Calculated properties

compound; case; theory; Ga–Cl bond length to the surface before the recoil [Å]; average intra-group Ga-Cl bond length before the kick [Å]; group Bader charge q_Bader before recoil [e]; q_Bader of the kicked Ga (before the kick) [e]; pre-recoil average Bader net charge of the chlorine atoms bonded to it [e]
surface obtained by adding 8.9 Cl atoms per nm² to the bare (110) face of GaAs; recoil ejection of GaCl3 from the surface, T = 0 K, supercell area 1.35 nm², outward normal recoil of the whole GaCl3 species, with its Ga atom 1.78 Å deeper than the topmost atom and 1 Ga–Cl bond to the surface; r2SCAN; 2.48; 2.14; -0.12; 1.59; -0.58